1. Si(110)/Na interface: r2SCAN with HSE06 band edges (remark: this method failed a lab check: a barrier's change between two nitrides or other such compounds on Si or Ge) n-type barrier height 0.692 eV, p-type barrier height 0.427 eV [expt.: Na on Si: Schottky barrier for electrons 0.43 eV (300 K, n-type)]
2. InAs(100)/PtSi interface: r2SCAN with HSE06 band edges (remark: this method failed a lab check: a barrier's change between two contacts on one III–V crystal; this method failed a lab check: a barrier's change between two nitrides or other such compounds on Si or Ge) n-type barrier height -0.379 eV, p-type barrier height 0.629 eV
3. Fd-3m YNi2(110) on Pm-3m BaZrO3(110): r2SCAN+rVV10 with HSE06 band edges (remark: this method failed a lab check: a barrier's change between two metals on one substrate) n-type barrier height 0.688 eV, p-type barrier height 3.99 eV
4. Ce(001)/LiF(110) (rock salt type): r2SCAN+rVV10 with HSE06 band edges n-type barrier height 4.05 eV